Ba$_{2}$YInSe$_{5}$ (Cmc2$_{1}$, orthorhombic), ε$_{biax}$ = +1.5% in the (001) plane / PBEsol / harmonic mean of the directional hole effective masses: 0.515 m_e / ΔE vs. the undeformed cell: 2.328 meV/atom / direction-averaged in-plane stress σ$_{ip}$ (positive for tension): 0.908 GPa
ScGaO$_{3}$ (Cm, monoclinic), ε$_{biax}$ = -0.8% in the (010) plane / PBE (remark: doubtful) / harmonic mean of the directional hole effective masses: 2.268 m_e